First-principles data

The reaction [C2H3O2]* + RuCp2 → C5H5* + [C2H3O2]Ru(C5H5) (RuCp2 = bis(cyclopentadienyl)ruthenium) at a full inhibitor layer of acetic acid (bound by AcOH + OH* → C2H3O2* + H2O; 3.4 per nm²) on amorphous SiO$_2$ with 4.1×10¹⁴ OH/cm² (in-plane cell area 1.45 nm²) was studied in ωB97M-V//r2SCAN+rVV10 (remark: not checked against measurements; from a constrained structure, not a true saddle; one patch of a glass that a learned potential made; the slab has a lower form), where its transition-state energy (relative to the separated reactants) equals 3.35 eV and its activation barrier (from the adsorbed state) equals 4.10 eV. Within r2SCAN+rVV10, PH3 adsorbed on a free monolayer of WSe2 (coverage 0.66 per nm², intact) is found to have a shortest nonbonded distance from adsorbate P to surface Se of 3.57 Å and a largest change in P-H bond length on adsorption of 0.002 Å.